When Os migration by the vacancy mechanism in NbN [P-6m2] (on N's site, paired with a vacancy of N) is calculated with PBEsol on r2SCAN geometries (remark: not checked against measurements; may not be converged with the cell's size), the solute–vacancy binding energy (positive = attractive) is 1.94 eV.
When vacancy-mediated migration of Sn in molybdenum phosphide (MoP) [P$\bar{6}$m2] (P-site substitutional–vacancy pair, vacancy also on the P site) is calculated with optB86b-vdW on r2SCAN geometries (remark: not checked against measurements), the solute–vacancy binding energy (positive = attractive) is 0.08 eV.
When vacancy-mediated migration of Au in TiRu [Pm$\bar{3}$m] (Ti-site substitutional–vacancy pair, vacancy also on the Ti site) is calculated with optB86b-vdW on r2SCAN geometries (remark: not checked against measurements; may not be converged with the cell's size), the solute–vacancy binding energy (positive = attractive) is -0.42 eV.
We ran PBEsol on r2SCAN geometries on vacancy-mediated migration of Ti in AlTa$_2$C [P6$_3$/mmc] (starting from Ti_Al + V_Al, lowest-energy pair with Ti moved to the Ta site) (remark: not checked against measurements; the host rearranges differently round the pair and the lone vacancy) and found that its solute–vacancy binding energy (positive = attractive) is 0.13 eV.
When Cd migration by the vacancy mechanism in MoC [P-6m2] (on C's site, paired with a vacancy of C) is calculated with RPBE on r2SCAN geometries (remark: not checked against measurements; the host rearranges differently round the pair and the lone vacancy), the solute–vacancy binding energy (positive = attractive) is 0.58 eV.
We ran RPBE on r2SCAN geometries on vacancy-mediated migration of Nb in trinickel silicide (Ni$_3$Si) [Pm$\bar{3}$m] (Ni-site substitutional–vacancy pair, vacancy also on the Ni site) (remark: not checked against measurements) and found that its solute–vacancy binding energy (positive = attractive) is 0.34 eV.
When vacancy-mediated migration of Ag in Al$_3$Ru$_2$ [I4/mmm] (Ru-site substitutional–vacancy pair, vacancy also on the Ru site) is calculated with r2SCAN (remark: not checked against measurements), the solute–vacancy binding energy (positive = attractive) is 0.26 eV.
When vacancy-mediated migration of Be in niobium trialuminide (NbAl$_3$) [I4/mmm] (Al-site substitutional–vacancy pair, vacancy also on the Al site) is calculated with PBEsol on r2SCAN geometries (remark: not checked against measurements), the solute–vacancy binding energy (positive = attractive) is -0.09 eV.
When vacancy-mediated migration of Ir in zirconium nitride (ZrN) [Fm$\bar{3}$m] (Zr-site substitutional–vacancy pair, vacancy also on the Zr site) is calculated with RPBE on r2SCAN geometries (remark: not checked against measurements), the solute–vacancy binding energy (positive = attractive) is 0.11 eV.
When vacancy-mediated migration of Y in tantalum nitride (TaN) [P$\bar{6}$2m] (Ta-site substitutional–vacancy pair, vacancy also on the Ta site) is calculated with PBEsol on r2SCAN geometries (remark: not checked against measurements; may not be converged with the cell's size), the solute–vacancy binding energy (positive = attractive) is -0.32 eV.
When vacancy-mediated migration of W in hafnium carbide (HfC) [Fm$\bar{3}$m] (Hf-site substitutional–vacancy pair, vacancy also on the Hf site) is calculated with RPBE on r2SCAN geometries (remark: not checked against measurements), the solute–vacancy binding energy (positive = attractive) is 0.69 eV.
When Cd migration by the vacancy mechanism in RhSi [Pnma] (on Si's site, paired with a vacancy of Si, axes b < a < c) is calculated with r2SCAN (remark: not checked against measurements), the solute–vacancy binding energy (positive = attractive) is 0.51 eV.
When vacancy-mediated migration of Bi in titanium carbide (TiC) [Fm$\bar{3}$m] (Ti-site substitutional–vacancy pair, vacancy also on the Ti site) is calculated with RPBE on r2SCAN geometries (remark: not checked against measurements), the solute–vacancy binding energy (positive = attractive) is 3.09 eV.
When vacancy-mediated migration of Sn in zirconium carbide (ZrC) [Fm$\bar{3}$m] (Zr-site substitutional–vacancy pair, vacancy also on the Zr site) is calculated with r2SCAN (remark: not checked against measurements), the solute–vacancy binding energy (positive = attractive) is 2.23 eV.
We ran PBEsol on r2SCAN geometries on Ga migration by the vacancy mechanism in ScAl [Pm-3m] (on Al's site, paired with a vacancy of Al) (remark: not checked against measurements) and found that its solute–vacancy binding energy (positive = attractive) is 0.09 eV.
When La migration by the vacancy mechanism in RhAl [Pm-3m] (on Rh's site, paired with a vacancy of Rh) is calculated with r2SCAN (remark: not checked against measurements; may not be converged with the cell's size; the host rearranges differently round the pair and the lone vacancy), the solute–vacancy binding energy (positive = attractive) is 0.65 eV.